Calculated properties

HSE gives MgCrO4 (Cmcm) (temperature: 300) a lattice thermal conductivity along the most conductive direction at 300 K from the Boltzmann transport equation with HSE06 of 10.84 W/(m K), an average isotopically pure lattice thermal conductivity at 300 K (BTE, HSE06) of 7.76 W/(m K), a four-phonon scattering fraction for heat-carrying phonons at 300 K (BTE, HSE06) of 9.5 %, a κ-weighted median phonon MFP (HSE06, BTE, 300 K) of 18.5 nm, an a-axis lattice thermal conductivity at 300 K (BTE, HSE06) of 10.84 W/(m K) and a lattice thermal conductivity along the b axis at 300 K from the Boltzmann transport equation with HSE06 of 6.65 W/(m K).
r²SCAN gives MgGa2GeN4 (I-42m) a magnetic moment per atom of 0.00 Bohr magnetons per atom.
r²SCAN predicts that FeSi2 (Cmce) has a formation enthalpy of -0.28 eV per atom. As measured, it has a formation enthalpy of -19.4 kcal/mol (β-lebeauite, 298 K).
r2SCAN+rVV10, from the elastic constants gives As3Ga5Te3 (Pmm2) a longitudinal sound velocity vl (polycrystalline average) of 4.17 km s⁻¹, a shear-wave speed in the polycrystal of 2.44 km s⁻¹ and an elastic Debye temperature of 269 K.
r²SCAN gives a skutterudite BaRu4Sb12(3 1 0) slab an E_surf of 0.94 J m-2.
r²SCAN predicts that Al3BTa5 (P63/mcm) has a rigidity modulus of 138 GPa and a Young's modulus of elasticity of 336 GPa.
HSE predicts that Ag3Cl6Sc (R-3) has a calculated minimum direct band gap of 4.47 eV, a calculated Eg^SOC of 4.31 eV, a ρ of 3.97 g/cm³ and a formation energy with respect to competing phases of 20 meV atom⁻¹.
r2SCAN+rVV10 gives Mo5Ta (C2/m) a magnetic moment per atom of 0.00 Bohr magnetons per atom.